Simulation summary

compound, space group, system, functional, remark, E_surf [J m⁻²]
F2 Ni1 Pt1(11-20) surface, R-3m, thickness t = 7.0 Å, PBEsol+SOC, doubtful: it includes the strain energy of another functional's geometry, 0.85
S5 Sc6 Si1(010) surface, C2/m, thickness t = 16.5 Å, HSE06, doubtful: it includes the strain energy of another functional's geometry, 1.03
Ba1 Pt4 Si4(100) surface, I4/m, thickness t = 8.4 Å, MACE-MPA-0 (machine-learned potential), -, 1.16
Au1 K1 Te2(100) surface, P4/mbm, thickness t = 8.0 Å, LDA, doubtful: it includes the strain energy of another functional's geometry, 0.21
Fe3 Ni8(001) surface, C2/m, thickness t = 8.6 Å, HSE12s, doubtful: it includes the strain energy of another functional's geometry, 1.39
In1 Pt2 Ti2(100) surface, P4/mbm, thickness t = 3.7 Å, PET-MAD-S 1.6 (machine-learned potential), -, 1.72
B4 Ti1 Zr1(11-20) surface, P6/mmm, thickness t = 9.3 Å, r2SCAN+D3(BJ), -, 4.28
Nb1 Si1 Y1(100) surface, P4/nmm, thickness t = 5.9 Å, r2SCAN+D3(BJ), -, 2.18